Simulation summary

| Compound | Method | Remark | Result |
|---|---|---|---|
| amorphous Sb34Ge28Se38 | r2SCAN with HSE06's shift | a learned potential made the glass; this method failed a lab check: Tauc gap, between like materials | computed optical gap E_opt from Tauc extrapolation 0.499 eV |
| non-crystalline Hf-Al-Mg-O (cation ratio Hf:Al:Mg = 66:23:11) | r2SCAN with HSE06's shift | a learned potential made the glass | computed optical gap E_opt from Tauc extrapolation 5.57 eV; RI at 633 nm 2.003 |
| amorphous TiO₂-ZrO₂ (46 mol% ZrO₂, balance TiO₂) | r²SCAN | a learned potential made the glass | total dielectric constant (electronic + ionic) 26.9 |
| amorphous Si50B26Al24 oxide | r2SCAN+rVV10 | a learned potential made the glass | mass density (ρ) 2.298 g/cm3; tensile modulus 65.4 GPa; average cation coordination number 3.78; average bond length 1.605 Å; E_form -2.89 eV atom⁻¹ |
| amorphous Sn73Ge16Ga11 oxide | r2SCAN with HSE06's shift | a learned potential made the glass | RI at 633 nm 2.035 |
| amorphous iron-zirconium-boron (74 at.% Fe, 10 at.% Zr and 16 at.% B) | r²SCAN | a learned potential made the glass | mass density (ρ) 7.290 g/cm3; average CN 12.1; average bond length 2.554 Å; E_form 0.0223 eV atom⁻¹ |
| amorphous Zn53Ge25Ga13Sn9 oxide | r²SCAN | a learned potential made the glass | total dielectric constant (electronic + ionic) 12.0 |
| non-crystalline germanium-silicon-tellurium (17 at.% Ge, 29 at.% Si and 54 at.% Te) | r2SCAN+rVV10 | a learned potential made the glass | mass density (ρ) 4.601 g/cm3; tensile modulus 26.2 GPa; average CN 2.91; average bond length 2.550 Å; E_form 0.0517 eV atom⁻¹ |